Calculated properties

* gas-phase reaction Si(CH3)3(N(CH3)2) + Si(O)(OSiH3)3 → Si(CH2)(CH3)2(N(CH3)2) + Si(OH)(OSiH3)3, second reactant: a molecular model of a non-bridging oxygen, which is an Si-O radical; surface modeled: silica: transition-state theory with Eckart tunneling on ωB97M-V//ωB97X-D3(BJ) (remark: not checked against measurements; overstated, as the saddle lies below the reactants) base-10 logarithm of the limiting high-pressure rate constant k<sub>∞</sub> in cm³ molecule⁻¹ s⁻¹ at 100 °C -14.9, base-10 logarithm of the limiting high-pressure rate constant k<sub>∞</sub> in cm³ molecule⁻¹ s⁻¹ at 200 °C -15.6, base-10 logarithm of the limiting high-pressure rate constant k<sub>∞</sub> in cm³ molecule⁻¹ s⁻¹ at 300 °C -15.9, base-10 logarithm of the limiting high-pressure rate constant k<sub>∞</sub> in cm³ molecule⁻¹ s⁻¹ at 400 °C -16.2
* silylation channel of the gas-phase HfCl<sub>4</sub> + SiH<sub>2</sub>Cl<sub>2</sub> reaction leading to Hf(SiHCl<sub>2</sub>)Cl<sub>3</sub> + HCl: transition-state theory with Eckart tunneling on PBE0-D3(BJ)//ωB97X-D3(BJ) (remark: not checked against measurements) base-10 logarithm of the limiting high-pressure rate constant k<sub>∞</sub> in cm³ molecule⁻¹ s⁻¹ at 100 °C -39.2, base-10 logarithm of the limiting high-pressure rate constant k<sub>∞</sub> in cm³ molecule⁻¹ s⁻¹ at 200 °C -33.9, base-10 logarithm of the limiting high-pressure rate constant k<sub>∞</sub> in cm³ molecule⁻¹ s⁻¹ at 300 °C -30.4, base-10 logarithm of the limiting high-pressure rate constant k<sub>∞</sub> in cm³ molecule⁻¹ s⁻¹ at 400 °C -28.0
* the gas-phase oxidative addition Ir(MeCp) + H2O → IrH(MeCp)(OH): transition-state theory with Eckart tunneling on PW6B95-D3(BJ)//ωB97X-D3(BJ) (remark: the same calculation in ωB97M-V missed its lab check on rates; needs a change of spin, so may be far slower; overstated, as the saddle lies below the reactants; may be far slower at low pressure; strong spin-orbit coupling is left out) log10(k<sub>∞</sub>/cm³ molecule⁻¹ s⁻¹) at 100 °C on the singlet surface -9.3, log10(k<sub>∞</sub>/cm³ molecule⁻¹ s⁻¹) at 200 °C on the singlet surface -9.3, log10(k<sub>∞</sub>/cm³ molecule⁻¹ s⁻¹) at 300 °C on the singlet surface -9.5, log10(k<sub>∞</sub>/cm³ molecule⁻¹ s⁻¹) at 400 °C on the singlet surface -9.9
* silylation channel of the gas-phase Ga(CH<sub>3</sub>)<sub>3</sub> + Si<sub>2</sub>H<sub>6</sub> reaction leading to Ga(SiH<sub>3</sub>)(CH<sub>3</sub>)<sub>2</sub> + SiH<sub>3</sub>CH<sub>3</sub>: transition-state theory with Eckart tunneling on PW6B95-D3(BJ)//ωB97X-D3(BJ) (remark: not checked against measurements) base-10 logarithm of the limiting high-pressure rate constant k<sub>∞</sub> in cm³ molecule⁻¹ s⁻¹ at 100 °C -33.4, base-10 logarithm of the limiting high-pressure rate constant k<sub>∞</sub> in cm³ molecule⁻¹ s⁻¹ at 200 °C -29.4, base-10 logarithm of the limiting high-pressure rate constant k<sub>∞</sub> in cm³ molecule⁻¹ s⁻¹ at 300 °C -26.8, base-10 logarithm of the limiting high-pressure rate constant k<sub>∞</sub> in cm³ molecule⁻¹ s⁻¹ at 400 °C -24.9
* gas-phase abstraction from SiH<sub>3</sub>CH<sub>3</sub> by OH to form SiH<sub>3</sub>CH<sub>2</sub> and H<sub>2</sub>O: transition-state theory with Eckart tunneling on PBE0-D3(BJ)//ωB97X-D3(BJ) base-10 logarithm of the limiting high-pressure rate constant k<sub>∞</sub> in cm³ molecule⁻¹ s⁻¹ at 100 °C -10.6, base-10 logarithm of the limiting high-pressure rate constant k<sub>∞</sub> in cm³ molecule⁻¹ s⁻¹ at 200 °C -10.8, base-10 logarithm of the limiting high-pressure rate constant k<sub>∞</sub> in cm³ molecule⁻¹ s⁻¹ at 300 °C -10.9, base-10 logarithm of the limiting high-pressure rate constant k<sub>∞</sub> in cm³ molecule⁻¹ s⁻¹ at 400 °C -10.9
* ligand redistribution TaCl<sub>5</sub>(g) + Si<sub>2</sub>H<sub>6</sub>(g) → TaHCl<sub>4</sub>(g) + SiH<sub>3</sub>SiH<sub>2</sub>Cl(g): transition-state theory with Eckart tunneling on r2SCAN-D4//ωB97X-D3(BJ) (remark: not checked against measurements) base-10 logarithm of the limiting high-pressure rate constant k<sub>∞</sub> in cm³ molecule⁻¹ s⁻¹ at 100 °C -25.5, base-10 logarithm of the limiting high-pressure rate constant k<sub>∞</sub> in cm³ molecule⁻¹ s⁻¹ at 200 °C -23.1, base-10 logarithm of the limiting high-pressure rate constant k<sub>∞</sub> in cm³ molecule⁻¹ s⁻¹ at 300 °C -21.5, base-10 logarithm of the limiting high-pressure rate constant k<sub>∞</sub> in cm³ molecule⁻¹ s⁻¹ at 400 °C -20.4
* addition channel of the gas-phase MoO<sub>2</sub>Br<sub>2</sub> + SiH<sub>2</sub>Cl<sub>2</sub> reaction leading to MoO(SiH<sub>2</sub>ClO)Br<sub>2</sub>Cl: transition-state theory with Eckart tunneling on ωB97M-V//ωB97X-D3(BJ) (remark: not checked against measurements; may be far slower at low pressure) base-10 logarithm of the limiting high-pressure rate constant k<sub>∞</sub> in cm³ molecule⁻¹ s⁻¹ at 100 °C -26.8, base-10 logarithm of the limiting high-pressure rate constant k<sub>∞</sub> in cm³ molecule⁻¹ s⁻¹ at 200 °C -24.4, base-10 logarithm of the limiting high-pressure rate constant k<sub>∞</sub> in cm³ molecule⁻¹ s⁻¹ at 300 °C -22.8, base-10 logarithm of the limiting high-pressure rate constant k<sub>∞</sub> in cm³ molecule⁻¹ s⁻¹ at 400 °C -21.6
* exchange reaction SiH₃N(CH₃)₂(g) + AlCl₃(g) → SiH₂ClN(CH₃)₂(g) + AlHCl₂(g): transition-state theory with Eckart tunneling on r2SCAN-D4//ωB97X-D3(BJ) (remark: not checked against measurements; the pair may be trapped as a complex) base-10 logarithm of the limiting high-pressure rate constant k<sub>∞</sub> in cm³ molecule⁻¹ s⁻¹ at 100 °C -17.3, base-10 logarithm of the limiting high-pressure rate constant k<sub>∞</sub> in cm³ molecule⁻¹ s⁻¹ at 200 °C -16.9, base-10 logarithm of the limiting high-pressure rate constant k<sub>∞</sub> in cm³ molecule⁻¹ s⁻¹ at 300 °C -16.6, base-10 logarithm of the limiting high-pressure rate constant k<sub>∞</sub> in cm³ molecule⁻¹ s⁻¹ at 400 °C -16.4
* ligand-exchange channel leading from Si(CH<sub>3</sub>)<sub>3</sub>(N(CH<sub>3</sub>)<sub>2</sub>) + BH<sub>3</sub> to SiH(CH<sub>3</sub>)<sub>2</sub>(N(CH<sub>3</sub>)<sub>2</sub>) + BH<sub>2</sub>CH<sub>3</sub> in the gas phase: transition-state theory with Eckart tunneling on PW6B95-D3(BJ)//ωB97X-D3(BJ) (remark: not checked against measurements) base-10 logarithm of the limiting high-pressure rate constant k<sub>∞</sub> in cm³ molecule⁻¹ s⁻¹ at 100 °C -19.0, base-10 logarithm of the limiting high-pressure rate constant k<sub>∞</sub> in cm³ molecule⁻¹ s⁻¹ at 200 °C -18.1, base-10 logarithm of the limiting high-pressure rate constant k<sub>∞</sub> in cm³ molecule⁻¹ s⁻¹ at 300 °C -17.4, base-10 logarithm of the limiting high-pressure rate constant k<sub>∞</sub> in cm³ molecule⁻¹ s⁻¹ at 400 °C -17.0
* the gas-phase insertion MoO2Br2 + SiH2 → MoO2(SiH2Br)Br: transition-state theory with Eckart tunneling on r2SCAN-D4//ωB97X-D3(BJ) (remark: the same calculation in ωB97M-V missed its lab check on rates; in ωB97M-V at 300 °C it's limited by collisions, so only an upper bound; overstated, as the saddle lies below the reactants; may be far slower at low pressure) base-10 logarithm of the limiting high-pressure rate constant k<sub>∞</sub> in cm³ molecule⁻¹ s⁻¹ at 100 °C -9.4, base-10 logarithm of the limiting high-pressure rate constant k<sub>∞</sub> in cm³ molecule⁻¹ s⁻¹ at 200 °C -9.3, base-10 logarithm of the limiting high-pressure rate constant k<sub>∞</sub> in cm³ molecule⁻¹ s⁻¹ at 300 °C -9.3, base-10 logarithm of the limiting high-pressure rate constant k<sub>∞</sub> in cm³ molecule⁻¹ s⁻¹ at 400 °C -9.2
* protonolysis reaction WCl<sub>5</sub> + HN(CH<sub>3</sub>)<sub>2</sub> → W(N(CH<sub>3</sub>)<sub>2</sub>)Cl<sub>4</sub> + HCl in the gas phase: transition-state theory with Eckart tunneling on r2SCAN-D4//ωB97X-D3(BJ) (remark: the same calculation in ωB97M-V missed its lab check on rates; strong spin-orbit coupling is left out) base-10 logarithm of the limiting high-pressure rate constant k<sub>∞</sub> in cm³ molecule⁻¹ s⁻¹ at 100 °C -16.1, base-10 logarithm of the limiting high-pressure rate constant k<sub>∞</sub> in cm³ molecule⁻¹ s⁻¹ at 200 °C -15.7, base-10 logarithm of the limiting high-pressure rate constant k<sub>∞</sub> in cm³ molecule⁻¹ s⁻¹ at 300 °C -15.4, base-10 logarithm of the limiting high-pressure rate constant k<sub>∞</sub> in cm³ molecule⁻¹ s⁻¹ at 400 °C -15.2
* gas-phase reaction MoO2Br2 + cyclo[NHSiH2NHSiH2] → MoO2(NHSiH2NHSiH2Br)Br, second reactant: a molecular model of a silazane ring of two Si; surface modeled: silicon nitride: transition-state theory with Eckart tunneling on ωB97M-V//ωB97X-D3(BJ) (remark: not checked against measurements; a structure keeps a stray imaginary mode; overstated, as the saddle lies below the reactants) base-10 logarithm of the limiting high-pressure rate constant k<sub>∞</sub> in cm³ molecule⁻¹ s⁻¹ at 100 °C -15.7, base-10 logarithm of the limiting high-pressure rate constant k<sub>∞</sub> in cm³ molecule⁻¹ s⁻¹ at 200 °C -15.7, base-10 logarithm of the limiting high-pressure rate constant k<sub>∞</sub> in cm³ molecule⁻¹ s⁻¹ at 300 °C -15.7, base-10 logarithm of the limiting high-pressure rate constant k<sub>∞</sub> in cm³ molecule⁻¹ s⁻¹ at 400 °C -15.7
* the gas-phase abstraction SiCl(CH3)3 + SiH3 → Si(CH3)3 + SiH3Cl: transition-state theory with Eckart tunneling on CCSD(T)//ωB97X-D3(BJ) (remark: this method's rates of abstraction were about tenfold off measurements) base-10 logarithm of the limiting high-pressure rate constant k<sub>∞</sub> in cm³ molecule⁻¹ s⁻¹ at 100 °C -28.2, base-10 logarithm of the limiting high-pressure rate constant k<sub>∞</sub> in cm³ molecule⁻¹ s⁻¹ at 200 °C -25.1, base-10 logarithm of the limiting high-pressure rate constant k<sub>∞</sub> in cm³ molecule⁻¹ s⁻¹ at 300 °C -23.0, base-10 logarithm of the limiting high-pressure rate constant k<sub>∞</sub> in cm³ molecule⁻¹ s⁻¹ at 400 °C -21.5
* gas-phase protolysis Pt(CH3)3Cp + HCOOH → Pt(HCOO)(CH3)2Cp + CH4: transition-state theory with Eckart tunneling on PBE0-D3(BJ)//ωB97X-D3(BJ) (remark: the same calculation in ωB97M-V missed its lab check on rates) base-10 logarithm of the limiting high-pressure rate constant k<sub>∞</sub> in cm³ molecule⁻¹ s⁻¹ at 100 °C -31.4, base-10 logarithm of the limiting high-pressure rate constant k<sub>∞</sub> in cm³ molecule⁻¹ s⁻¹ at 200 °C -28.2, base-10 logarithm of the limiting high-pressure rate constant k<sub>∞</sub> in cm³ molecule⁻¹ s⁻¹ at 300 °C -26.0, base-10 logarithm of the limiting high-pressure rate constant k<sub>∞</sub> in cm³ molecule⁻¹ s⁻¹ at 400 °C -24.4
* gas-phase silylation Cu(P(CH3)3)Cp + SiH4 → Cu(P(CH3)3)(SiH3) + CpH: transition-state theory with Eckart tunneling on PBE0-D3(BJ)//ωB97X-D3(BJ) (remark: not checked against measurements) base-10 logarithm of the limiting high-pressure rate constant k<sub>∞</sub> in cm³ molecule⁻¹ s⁻¹ at 100 °C -26.3, base-10 logarithm of the limiting high-pressure rate constant k<sub>∞</sub> in cm³ molecule⁻¹ s⁻¹ at 200 °C -23.6, base-10 logarithm of the limiting high-pressure rate constant k<sub>∞</sub> in cm³ molecule⁻¹ s⁻¹ at 300 °C -21.8, base-10 logarithm of the limiting high-pressure rate constant k<sub>∞</sub> in cm³ molecule⁻¹ s⁻¹ at 400 °C -20.5
* the gas-phase addition VOCl3 + NH3 → V(NH2)(OH)Cl3: transition-state theory with Eckart tunneling on r2SCAN-D4//ωB97X-D3(BJ) (remark: not checked against measurements; may be far slower at low pressure) base-10 logarithm of the limiting high-pressure rate constant k<sub>∞</sub> in cm³ molecule⁻¹ s⁻¹ at 100 °C -34.5, base-10 logarithm of the limiting high-pressure rate constant k<sub>∞</sub> in cm³ molecule⁻¹ s⁻¹ at 200 °C -30.2, base-10 logarithm of the limiting high-pressure rate constant k<sub>∞</sub> in cm³ molecule⁻¹ s⁻¹ at 300 °C -27.3, base-10 logarithm of the limiting high-pressure rate constant k<sub>∞</sub> in cm³ molecule⁻¹ s⁻¹ at 400 °C -25.2
* ligand redistribution TiF<sub>4</sub>(g) + Zn(C<sub>2</sub>H<sub>5</sub>)<sub>2</sub>(g) → Ti(C<sub>2</sub>H<sub>5</sub>)F<sub>3</sub>(g) + Zn(C<sub>2</sub>H<sub>5</sub>)F(g): transition-state theory with Eckart tunneling on PW6B95-D3(BJ)//ωB97X-D3(BJ) (remark: not checked against measurements) base-10 logarithm of the limiting high-pressure rate constant k<sub>∞</sub> in cm³ molecule⁻¹ s⁻¹ at 100 °C -17.2, base-10 logarithm of the limiting high-pressure rate constant k<sub>∞</sub> in cm³ molecule⁻¹ s⁻¹ at 200 °C -16.6, base-10 logarithm of the limiting high-pressure rate constant k<sub>∞</sub> in cm³ molecule⁻¹ s⁻¹ at 300 °C -16.3, base-10 logarithm of the limiting high-pressure rate constant k<sub>∞</sub> in cm³ molecule⁻¹ s⁻¹ at 400 °C -16.1
* SiH(CH<sub>3</sub>)<sub>3</sub> + HCOOH → Si(CH<sub>3</sub>)<sub>3</sub>(OCHO) + H<sub>2</sub> (gas-phase protonolysis): transition-state theory with Eckart tunneling on r2SCAN-D4//ωB97X-D3(BJ) (remark: the same calculation in ωB97M-V missed its lab check on rates) base-10 logarithm of the limiting high-pressure rate constant k<sub>∞</sub> in cm³ molecule⁻¹ s⁻¹ at 100 °C -27.8, base-10 logarithm of the limiting high-pressure rate constant k<sub>∞</sub> in cm³ molecule⁻¹ s⁻¹ at 200 °C -25.0, base-10 logarithm of the limiting high-pressure rate constant k<sub>∞</sub> in cm³ molecule⁻¹ s⁻¹ at 300 °C -23.2, base-10 logarithm of the limiting high-pressure rate constant k<sub>∞</sub> in cm³ molecule⁻¹ s⁻¹ at 400 °C -21.8
* gas-phase reaction CH3CH2OH + Si(O)(OSiH3)3 → CH2CH2OH + Si(OH)(OSiH3)3, second reactant: a molecular model of a non-bridging oxygen, which is an Si-O radical; surface modeled: silica: transition-state theory with Eckart tunneling on PBE0-D3(BJ)//ωB97X-D3(BJ) (remark: not checked against measurements; overstated, as the saddle lies below the reactants) base-10 logarithm of the limiting high-pressure rate constant k<sub>∞</sub> in cm³ molecule⁻¹ s⁻¹ at 100 °C -13.0, base-10 logarithm of the limiting high-pressure rate constant k<sub>∞</sub> in cm³ molecule⁻¹ s⁻¹ at 200 °C -13.7, base-10 logarithm of the limiting high-pressure rate constant k<sub>∞</sub> in cm³ molecule⁻¹ s⁻¹ at 300 °C -14.1, base-10 logarithm of the limiting high-pressure rate constant k<sub>∞</sub> in cm³ molecule⁻¹ s⁻¹ at 400 °C -14.4
* ligand redistribution SiCl(CH<sub>3</sub>)<sub>3</sub>(g) + SiH<sub>2</sub>Cl<sub>2</sub>(g) → SiCl<sub>2</sub>(CH<sub>3</sub>)<sub>2</sub>(g) + SiH<sub>2</sub>ClCH<sub>3</sub>(g): transition-state theory with Eckart tunneling on CCSD(T)//ωB97X-D3(BJ) (remark: not checked against measurements) base-10 logarithm of the limiting high-pressure rate constant k<sub>∞</sub> in cm³ molecule⁻¹ s⁻¹ at 100 °C -50.4, base-10 logarithm of the limiting high-pressure rate constant k<sub>∞</sub> in cm³ molecule⁻¹ s⁻¹ at 200 °C -43.1, base-10 logarithm of the limiting high-pressure rate constant k<sub>∞</sub> in cm³ molecule⁻¹ s⁻¹ at 300 °C -38.3, base-10 logarithm of the limiting high-pressure rate constant k<sub>∞</sub> in cm³ molecule⁻¹ s⁻¹ at 400 °C -34.9
* gas-phase addition Ta((CH3)3CN)(N(CH3)2)3 + BH3 → TaH(BH2NC(CH3)3)(N(CH3)2)3: transition-state theory with Eckart tunneling on PW6B95-D3(BJ)//ωB97X-D3(BJ) (remark: not checked against measurements; in ωB97M-V at 300 °C it's limited by collisions, so only an upper bound; part of the path wasn't followed, so the barrier may be higher; overstated, as the saddle lies below the reactants; may be far slower at low pressure; the pair may be trapped as a complex) base-10 logarithm of the limiting high-pressure rate constant k<sub>∞</sub> in cm³ molecule⁻¹ s⁻¹ at 100 °C -9.2, base-10 logarithm of the limiting high-pressure rate constant k<sub>∞</sub> in cm³ molecule⁻¹ s⁻¹ at 200 °C -9.2, base-10 logarithm of the limiting high-pressure rate constant k<sub>∞</sub> in cm³ molecule⁻¹ s⁻¹ at 300 °C -9.1, base-10 logarithm of the limiting high-pressure rate constant k<sub>∞</sub> in cm³ molecule⁻¹ s⁻¹ at 400 °C -9.1
* gas-phase abstraction Ir(EtCp)(cod) + CH3 → Ir(cyclo[C(CH2CH2)CHCHCHCH])(cod) + CH4, cod: 1,5-cyclooctadiene: transition-state theory with Eckart tunneling on r2SCAN-D4//ωB97X-D3(BJ) (remark: not checked against measurements) base-10 logarithm of the limiting high-pressure rate constant k<sub>∞</sub> in cm³ molecule⁻¹ s⁻¹ at 100 °C -18.5, base-10 logarithm of the limiting high-pressure rate constant k<sub>∞</sub> in cm³ molecule⁻¹ s⁻¹ at 200 °C -17.6, base-10 logarithm of the limiting high-pressure rate constant k<sub>∞</sub> in cm³ molecule⁻¹ s⁻¹ at 300 °C -17.0, base-10 logarithm of the limiting high-pressure rate constant k<sub>∞</sub> in cm³ molecule⁻¹ s⁻¹ at 400 °C -16.4
* the gas-phase reaction Ru(C2H5)Cp(CO) + C6H5OH → RuH(OC6H5)(C2H5)Cp(CO), second reactant: a molecular model of a phenolic hydroxyl; surface modeled: an oxidised carbon mask, or a resist: transition-state theory with Eckart tunneling on ωB97M-V//ωB97X-D3(BJ) (remark: not checked against measurements) base-10 logarithm of the limiting high-pressure rate constant k<sub>∞</sub> in cm³ molecule⁻¹ s⁻¹ at 100 °C -28.0, base-10 logarithm of the limiting high-pressure rate constant k<sub>∞</sub> in cm³ molecule⁻¹ s⁻¹ at 200 °C -25.5, base-10 logarithm of the limiting high-pressure rate constant k<sub>∞</sub> in cm³ molecule⁻¹ s⁻¹ at 300 °C -23.8, base-10 logarithm of the limiting high-pressure rate constant k<sub>∞</sub> in cm³ molecule⁻¹ s⁻¹ at 400 °C -22.6
* the gas-phase silylation Ru(MeCp)2 + SiH4 → Ru(MeCp)(SiH3) + MeCpH, MeCpH: 1-methylcyclopentadiene: transition-state theory with Eckart tunneling on PW6B95-D3(BJ)//ωB97X-D3(BJ) (remark: not checked against measurements; in ωB97M-V at 300 °C it's limited by the products' separation, so only an upper bound) base-10 logarithm of the limiting high-pressure rate constant k<sub>∞</sub> in cm³ molecule⁻¹ s⁻¹ at 100 °C -47.5, base-10 logarithm of the limiting high-pressure rate constant k<sub>∞</sub> in cm³ molecule⁻¹ s⁻¹ at 200 °C -38.7, base-10 logarithm of the limiting high-pressure rate constant k<sub>∞</sub> in cm³ molecule⁻¹ s⁻¹ at 300 °C -32.9, base-10 logarithm of the limiting high-pressure rate constant k<sub>∞</sub> in cm³ molecule⁻¹ s⁻¹ at 400 °C -28.8